Q: What does r2SCAN on HSE06 geometries give for a Ca-on-Zr substitution (Ca$_\text{Zr}$) in monoclinic ZrO$_{2}$ (charge -1, spin 1/2, about C1 symmetry, nucleus: Zr with 7 O at 2.05 to 2.26 Å, 4.77 Å from the atom with the most spin) (remark: this charge is never the stable one)?
A: The quadrupole interaction constant eQV_zz/h for zirconium-91 is -26.0 MHz and the local spin population from Voronoi analysis is 0.001 electrons.

Q: What does r2SCAN on HSE06 geometries give for Sc on Hf's site next to interstitial H in HfZrO4 (Pc) (polar orthorhombic phase, Hf and Zr in alternate (001) planes, charge -1, spin 1/2, about C1 symmetry, nucleus: Zr with 7 O at 2.05 to 2.25 Å, 3.54 Å from the atom with the most spin) (remark: not checked against measurements; this charge is never the stable one)?
A: The quadrupole interaction constant eQV_zz/h for zirconium-91 is -21.5 MHz.

Q: What does r2SCAN on HSE06 geometries give for La on Zr's site in ZrSiO4 (I41/amd) (charge 0, spin 1/2, about C1 symmetry, nucleus: Zr with 8 O at 2.05 to 2.31 Å, 2.11 Å from the atom with the most spin) (remark: the defect's images may have set the spin's place)?
A: The quadrupole interaction constant eQV_zz/h for zirconium-91 is -26.5 MHz and the local spin population from Voronoi analysis is -0.012 electrons.

Task: estimate the r2SCAN on HSE06 geometries result for a Zr–Cu defect pair (Zr$_\text{Hf}$–Cu$_\text{i}$) in baddeleyite-type HfO$_{2}$ (charge +2, spin 1/2, about C1 symmetry, nucleus: Zr with 7 O at 2.04 to 2.26 Å, part of the defect, 3.8 Å from the atom with the most spin) (remark: not checked against measurements).
Answer: quadrupole interaction constant eQV_zz/h for zirconium-91 -24.1 MHz

Task: estimate the DFT-HSE06 result for an Y–Zr defect pair (Y$_\text{Al}$–Zr$_\text{Al}$) in alpha-Al$_{2}$O$_{3}$ (charge 0, spin 1/2, about C3 symmetry, nucleus: Zr with 6 O at 2.05 to 2.16 Å, part of the defect and with the most spin) (remark: not checked against measurements).
Answer: quadrupole interaction constant eQV_zz/h for zirconium-91 0.55 MHz